Computed values

formula & symmetry & functional & volume [Å³/atom] \\
\hline
NbW2 & P-3m1 & PET-OMat-S (machine-learned potential) & 16.8 \\
GeSiN$_{2}$O & Cm & MACE-MPA-0+D3(BJ) (machine-learned potential) & 12.8 \\